MnFeCo3Ni2Pd in P-1 by HSE06 (remark: doubtful: it includes the strain energy of another functional's geometry) -> mixing energy relative to MnFeCo3Ni3 and MnFeCo3Pd3 in the C2/m structure 15.91 meV atom⁻¹
MnFeCo3NiPd2 in C2/m by HSE06 (remark: doubtful: it includes the strain energy of another functional's geometry) -> mixing energy relative to MnFeCo3Ni3 and MnFeCo3Pd3 in the C2/m structure -4.506 meV atom⁻¹